Calculated properties

An O atom (bonded to 1 In, 1 Ga and 1 Zn at 1.88 to 2.22 Å) in reduced-density amorphous InGaZnO4 (ρ = 5.24 g cm⁻³) (defect-free, melt-quenched sample 1) was studied in HSE06 on r2SCAN geometries (remark: such values missed their lab check; a learned potential made the glass; the sign means little, as η is near 1), where its ¹⁷O quadrupole coupling constant (C_Q) equals -5.49 MHz.